Computed values

When the Cu_4 cluster supported on bare rutile TiO$_{2}$(110) (lowest-energy geometry found, no chemical reaction with the support) is calculated with DFT (PBEsol) (remark: the same calculation in r2SCAN+rVV10 missed its lab check; depends on the slab's thickness), the energy per atom to break the cluster up completely into isolated adatoms on the surface is 0.45 eV, the adatom detachment energy (one atom, final state an isolated adatom) is 0.53 eV, the E$_{form}$ per atom (vs. bulk metal) is 1.48 eV, the energy released per atom on forming the adsorbed cluster from free gas-phase atoms (positive if exothermic) is 2.60 eV and the ΔE of fission into supported clusters of size 2 and 2 is 0.60 eV.

When Ru_3/Ge(100)-p(2×2), clean, asymmetric dimers (minimum-energy geometry found, adsorbate–surface reaction allowed) is calculated with rev-vdW-DF2 (remark: the same calculation in r2SCAN+rVV10 missed its lab check; an atom lies within the surface; may include a change of the surface itself; it reacts with the surface, and a lower structure may well be missing), the energy per atom to break the cluster up completely into isolated adatoms on the surface is 1.81 eV.

We ran RPBE on a 5-atom Ir cluster on TiN(111), with a full layer of O in the places of the next N, and H on one O in three (lowest form found, unreacted with the surface) (remark: the same calculation in r2SCAN+rVV10 missed its lab check; a larger cell may hold a lower, longer shape; rests on an intact structure that is metastable against reacting with the surface; an idealized termination) and found that its energy per atom to break the cluster up completely into isolated adatoms on the surface is 2.94 eV, its adatom detachment energy (one atom, final state an isolated adatom) is 3.26 eV, its E$_{form}$ per atom (vs. bulk metal) is 2.84 eV and its energy released per atom on forming the adsorbed cluster from free gas-phase atoms (positive if exothermic) is 3.69 eV.

When Mn_6 cluster on the clean m-HfO$_{2}$($\bar{1}$11) surface (lowest-energy geometry found, no chemical reaction with the support) is calculated with HSE06+D3(BJ)//r²SCAN+rVV10 (remark: the same calculation in r2SCAN+rVV10 missed its lab check; rests on an intact structure that is metastable against reacting with the surface; the flat form isn't level), the energy per atom to break the cluster up completely into isolated adatoms on the surface is 0.53 eV.

When Mn_2 on single-layer MoS$_{2}$ (lowest-energy geometry found, no chemical reaction with the support) is calculated with rev-vdW-DF2 (remark: the same calculation in r2SCAN+rVV10 missed its lab check; rests on an intact structure that is metastable against reacting with the surface), the energy per atom to break the cluster up completely into isolated adatoms on the surface is 0.53 eV, the adatom detachment energy (one atom, final state an isolated adatom) is 1.06 eV and the energy released per atom on forming the adsorbed cluster from free gas-phase atoms (positive if exothermic) is 1.51 eV.

We ran r²SCAN+rVV10 on Pt_5 supported on single-layer h-BN (lowest-energy geometry found, no chemical reaction with the support) (remark: this method missed its lab check) and found that its energy per atom to break the cluster up completely into isolated adatoms on the surface is 1.86 eV, its adatom detachment energy (one atom, final state an isolated adatom) is 2.35 eV, its E$_{form}$ per atom (vs. bulk metal) is 2.55 eV, its energy released per atom on forming the adsorbed cluster from free gas-phase atoms (positive if exothermic) is 3.56 eV and its ΔE of fission into supported clusters of size 3 and 2 is 3.36 eV.

When W_2 cluster on Si(100)-(2×1) with F on both dimer atoms, one apiece (minimum-energy geometry found, adsorbate–surface reaction allowed) is calculated with HSE06+D3(BJ)//r²SCAN+rVV10 (remark: the same calculation in r2SCAN+rVV10 missed its lab check; an atom lies within the surface; it reacts with the surface, and a lower structure may well be missing), the energy per atom to break the cluster up completely into isolated adatoms on the surface is 0.89 eV and the energy released per atom on forming the adsorbed cluster from free gas-phase atoms (positive if exothermic) is 5.31 eV.

We ran HSE06+D3(BJ)//r²SCAN+rVV10 on Cu_2 on clean AlN(10$\bar{1}$0) (lowest-energy geometry found, no chemical reaction with the support) (remark: the same calculation in r2SCAN+rVV10 missed its lab check; the flat form isn't level) and found that its energy per atom to break the cluster up completely into isolated adatoms on the surface is 0.45 eV, its adatom detachment energy (one atom, final state an isolated adatom) is 0.90 eV and its energy released per atom on forming the adsorbed cluster from free gas-phase atoms (positive if exothermic) is 2.63 eV.

When a 5-atom Ta cluster on bare cubic TaN(100), distorted (lowest form found, unreacted with the surface) is calculated with DFT (PBEsol) (remark: the same calculation in r2SCAN+rVV10 missed its lab check; rests on an intact structure that is metastable against reacting with the surface; a soft, vacancy-free slab, unlike the real crystal), the energy per atom to break the cluster up completely into isolated adatoms on the surface is 1.73 eV, the adatom detachment energy (one atom, final state an isolated adatom) is 1.66 eV, the E$_{form}$ per atom (vs. bulk metal) is 1.46 eV, the energy released per atom on forming the adsorbed cluster from free gas-phase atoms (positive if exothermic) is 7.47 eV and the ΔE of fission into supported clusters of size 3 and 2 is 2.63 eV.

We ran rev-vdW-DF2 on Ru_3 on clean MgO(100) (lowest-energy geometry found, no chemical reaction with the support) (remark: the same calculation in r2SCAN+rVV10 missed its lab check) and found that its energy per atom to break the cluster up completely into isolated adatoms on the surface is 2.00 eV, its adatom detachment energy (one atom, final state an isolated adatom) is 3.13 eV, its E$_{form}$ per atom (vs. bulk metal) is 3.72 eV and its energy released per atom on forming the adsorbed cluster from free gas-phase atoms (positive if exothermic) is 3.44 eV.

When a 6-atom Cu cluster on hydroxylated α-Al2O3(0001), with 15.3 bridging OH per nm² (lowest form found, unreacted with the surface) is calculated with DFT (PBEsol) (remark: the same calculation in r2SCAN+rVV10 missed its lab check), the energy per atom to break the cluster up completely into isolated adatoms on the surface is 1.58 eV, the adatom detachment energy (one atom, final state an isolated adatom) is 2.55 eV, the E$_{form}$ per atom (vs. bulk metal) is 1.56 eV, the energy released per atom on forming the adsorbed cluster from free gas-phase atoms (positive if exothermic) is 2.52 eV, the ΔE of fission into supported clusters of size 4 and 2 is 2.24 eV and the ΔE of fission into supported clusters of size 3 and 3 is 3.27 eV.

When 4-atom Au cluster on the Mo(110) surface (lowest-energy geometry found, no chemical reaction with the support) is calculated with r²SCAN+rVV10 (remark: this method missed its lab check; a larger cell may hold a lower, longer shape), the energy per atom to break the cluster up completely into isolated adatoms on the surface is 0.08 eV, the adatom detachment energy (one atom, final state an isolated adatom) is 0.13 eV, the E$_{form}$ per atom (vs. bulk metal) is -0.40 eV, the energy released per atom on forming the adsorbed cluster from free gas-phase atoms (positive if exothermic) is 4.22 eV and the ΔE of fission into supported clusters of size 2 and 2 is 0.17 eV.